Computed values

Calculations on an In atom (bonded to 5 O; to 6 O without the defect; 2.39 Å from the defect) at an O vacancy (charge +2; the missing O was bonded to 3 In; nearest metals In at 2.3 Å, In at 2.4 Å, In at 3.0 Å, Ga at 3.5 Å and In at 3.6 Å) in a-InGaZnO4 at a low density of 5.53 g/cm³ with HSE06 on r²SCAN geometries (remark: such values missed their lab check, which had only other elements; a learned potential made the glass; includes a lasting rearrangement of the glass) yield a ¹¹⁵In quadrupolar coupling constant C_Q of -254 MHz.